Simulation summary

GB diffusion of Ir in the Σ5 (310)[001] symmetric tilt GB of fcc Rh was studied in DFT (PBEsol) (remark: the same calculation in r2SCAN missed its lab check), where its activation energy including any defect formation (along [001]) equals 1.62 eV.

boundary diffusion of Co in fcc Ir along the Σ11 (113)[1-10] symmetric tilt boundary was studied in DFT (PBEsol) (remark: the same calculation in r2SCAN missed its lab check), where its activation energy including any defect formation (along [1-10]) equals 3.08 eV, its activation energy including any defect formation (along [33-2]) equals 4.13 eV, its activation energy in the easiest direction minus the bulk's equals -1.28 eV and its activation energy in the easiest direction minus the bulk's, plus the segregation energy equals -1.39 eV.

interfacial diffusion of Bi at the Cu(111)/TaN(0001) coincidence interface with N-terminated WC-type TaN (matched at 4:3 surface cells, rotated by 30°, TaN strained by -0.6% and -0.6%) was studied in DFT (r2SCAN) (remark: this method missed its lab check; an idealized interface), where its activation energy including any defect formation (along [-101]) equals 1.24 eV, its activation energy including any defect formation (along [1-21]) equals 1.24 eV, its activation energy in the easiest direction minus the bulk's equals -0.22 eV and its activation energy in the easiest direction minus the bulk's, plus the segregation energy equals -0.32 eV.

Mo diffusion along the (11-24)[1-100] symmetric tilt grain boundary in hcp Ru was studied in DFT (r2SCAN) (remark: this method missed its lab check), where its activation energy including any defect formation (along [1-100]) equals 3.03 eV, its activation energy including any defect formation (along [22-4-3]) equals 2.93 eV, its activation energy in the easiest direction minus the bulk's equals -2.33 eV and its activation energy in the easiest direction minus the bulk's, plus the segregation energy equals -2.48 eV.

Zr GB diffusion in fcc Cu (along the Σ3(111)[1-10] STGB) was studied in DFT (r2SCAN) (remark: this method missed its lab check), where its activation energy including any defect formation (along [1-10]) equals 1.50 eV, its activation energy including any defect formation (along [11-2]) equals 1.50 eV, its activation energy in the easiest direction minus the bulk's equals -0.06 eV and its activation energy in the easiest direction minus the bulk's, plus the segregation energy equals -0.01 eV.

titanium diffusing along a symmetric Σ3 (112)[1-10] tilt grain boundary in BCC molybdenum was studied in DFT (r2SCAN) (remark: this method missed its lab check), where its activation energy including any defect formation (along [1-10]) equals 4.14 eV, its activation energy including any defect formation (along [11-1]) equals 4.00 eV, its activation energy in the easiest direction minus the bulk's equals -0.56 eV and its activation energy in the easiest direction minus the bulk's, plus the segregation energy equals -0.44 eV.